Computed values

* rearranged form of amorphous HfO2 with F, then modified (O replaced by 2 F: 2.5 per nm²), recoil ejection of HfF4 from the surface, kick along the outward normal to the group HfF4 as a whole with ligands that it shared with its neighbours, which has 1 Hf-F, 1 Hf-O and 3 F-Hf bonds to the surface and whose Hf lies 1.86 Å below the highest atom, 1.19 nm² cell at 0 K: HSE06 on r²SCAN geometries (remark: not checked against measurements; a learned potential made the glass) frozen-atom removal energy (to take neutral HfF4 far away with every atom frozen) 11.26 eV
* diffusion of the pair of substitutional P and a vacancy on Si sites along the (211) twin boundary in C11b MoSi2: r2SCAN meta-GGA (remark: not checked against measurements) segregation energy from the same defect in bulk MoSi2 (negative if bound) -0.91 eV
* wurtzite GaN in P63mc, Ag on Ga's site, charge +1, spin 3/2, about C3v symmetry, nucleus: Ga with 4 N at 1.94 to 1.95 Å, 5.52 Å from the atom with the most spin, mean of 3 alike: HSE06 hybrid DFT quadrupole coupling eQVzz/h of ⁶⁹Ga 2.06 MHz, field-gradient asymmetry η 0.73, net spin on the atom (in its Voronoi cell) -0.001 electrons, net p spin on the atom (in its PAW sphere) -0.001 electrons
* tetragonal BaTiO3, Mg substitutional on Ba: HSE06 hybrid DFT (remark: the perfect host is probably unstable at 0 K; this charge state isn't settled) distance from the Mg atom to its nearest neighbour, O (charge +4) 2.01 Å, displacement of the Mg atom from the lattice site (charge +4) 0.84 Å
* the gas-phase dissociation SbCl2(NiPr2)⁻ → SbCl(NiPr2) + Cl⁻: ωB97M-V//ωB97X-D3(BJ) (remark: not checked against measurements) dissociation energy at 0 K 1.33 eV
* MgO in Fm-3m, B substitutional on Mg adjacent to a Li substitutional on Mg, most stable geometry for each charge state: HSEsol (remark: not checked against measurements) relaxation volume (charge 0) 0.2 Å³, slope of the formation energy with tensile biaxial strain in the (001) plane (charge 0, minimum over orientations) -15 meV/%, slope of the formation energy with tensile biaxial strain in the (001) plane (charge 0, maximum over orientations) 20 meV/%, slope of the formation energy with tensile strain under uniaxial stress along [110] (charge 0, minimum over orientations) -31 meV/%, slope of the formation energy with tensile strain under uniaxial stress along [110] (charge 0, maximum over orientations) 39 meV/%
* amorphous gallium-zinc oxide (1:5 Ga:Zn), Zn atom (bonded to 4 O at 1.95 to 1.98 Å), defect-free, melt-quenched sample 4: HSE06 on r²SCAN geometries (remark: such values missed their lab check; a learned potential made the glass) quadrupole coupling C_Q of ⁶⁷Zn 14.6 MHz
* gaseous GeCl(NMe2), name: chloro(dimethylamido)germanium: G0W0@ωB97X-D3(BJ)//ωB97X-D3(BJ) (remark: not checked against measurements) binding energy of occupied level 11 (counted from the highest, with levels of like energy grouped) 20.9 eV, binding energy of occupied level 12 (counted from the highest, with levels of like energy grouped) 23.3 eV, binding energy of occupied level 13 (counted from the highest, with levels of like energy grouped) 24.2 eV, binding energy of occupied level 14 (counted from the highest, with levels of like energy grouped) 28.0 eV